Crystal	Space group	Functional	Remark	Formation energy [eV/atom]
TaPdGe	P-6m2	HSE	doubtful: it includes the strain energy of another functional's geometry	-0.41
SrSn4Se3S2	Immm	r²SCAN	-	-0.80
Ta3C2	P4/mbm	AM05	-	-0.21
Sc2Rh3In2	R-3m	MACE-MPA-0 (machine-learned potential)	-	-0.75
MgCd4S2Se3	R3m	r2SCAN+D3(BJ)-ATM	doubtful: it includes the strain energy of another functional's geometry	-0.93
Mg3Hg4S5Se2	R3m	GGA-PBEsol	-	-0.67
InAl3N2Sb2	R3m	HSE	-	-0.07
AgCuGa2S2Te2	C2	PET-OMAD-S+D3(BJ) (machine-learned potential)	-	-0.33
MgZr2Ti	P4/mmm	HSE	-	0.00
Sn2Pb2STe2Se	Pm	rev-vdW-DF2	-	-0.45
NaLa2RuO6	C2/m	BLYP	not the ground state; doubtful: it includes the strain energy of another functional's geometry	-2.59
MgGeN2	I-42d	PET-OMat-S (machine-learned potential)	-	-0.61
ZrTaMo2	Fm-3m	LDA	-	-0.07
Ba2CaSiO5	P-42m	LDA	-	-3.32
Ag3CuAl4	P4/mmm	MACE-MPA-0 (machine-learned potential)	-	-0.05
InAlPAs	Cm	GGA-PBEsol	-	-0.34